| Formula | Case | Functional | Remark | Result |
|---|---|---|---|---|
| gaseous Ni(CO)2(N2) | name: dicarbonyl(dinitrogen)nickel | ωB97M-V//ωB97X-D3(BJ) | - | Ni 3d character of the vertically ionized orbital 78 %; C 2p character of the vertically ionized orbital 5 %; N 2p character of the vertically ionized orbital 5 %; C 2s character of the vertically ionized orbital 4 %; r_rms (ionized orbital, vertical ionization) 1.2 Å |
| fcc Cu(111) / 4 atomic planes of fcc Rh(111) / fcc Cu(111) junction | bottom electrode first and aligned with the top one, up to 3.9% strain, close-packed rows parallel | PBEsol | the same calculation in r2SCAN missed its lab check; an idealized interface | Dupré work of adhesion of the Rh/upper Cu interface 3.87 J/m² |